Formula, Space group, Theory, Result
YTlTe2, "R-3m, No. 166", PET-OMAD-S (machine-learned potential), shear modulus (Hill average) 20.25 GPa; Young's modulus (Hill average) 51.01 GPa; elastic constant C11 62.19 GPa; elastic constant C12 17.97 GPa; elastic constant C13 26.01 GPa; elastic constant C33 53.97 GPa
YAgSb2, P4/nmm, PET-OMAD-S (machine-learned potential), shear modulus (Hill average) 34.88 GPa; Young's modulus (Hill average) 89.89 GPa; elastic constant C11 120.5 GPa; elastic constant C12 57.52 GPa; elastic constant C13 53.84 GPa; elastic constant C33 80.75 GPa
magnesium germanium nitride, "P3m1, No. 156", PBEsol, shear modulus (Hill average) 71.84 GPa; Young's modulus (Hill average) 183.9 GPa; elastic constant C11 251.4 GPa; elastic constant C12 97.85 GPa; elastic constant C13 68.17 GPa
CaCN2, R-3m, PET-OMAD-S (machine-learned potential), shear modulus (Hill average) 15.74 GPa; Young's modulus (Hill average) 43.98 GPa; elastic constant C11 98.01 GPa; elastic constant C12 37.20 GPa; elastic constant C13 52.30 GPa; elastic constant C33 203.0 GPa